Simulation summary

With r²SCAN, we obtain for Ga2Al3BSb5As [Cm] a nearest-neighbor distance averaged over As atoms of 2.138 Å and a nearest-neighbor distance averaged over Sb atoms of 2.526 Å. With r²SCAN, we obtain for Al3BAs3P [Cm, No. 8] a nearest-neighbor distance averaged over As atoms of 2.255 Å and a nearest-neighbor distance averaged over P atoms of 1.985 Å.